According to LDA, the (11-20) facet of LiCeCu2P2 (P-3m1) (d_slab = 7.9 Å) has a work function Φ of 3.57 eV.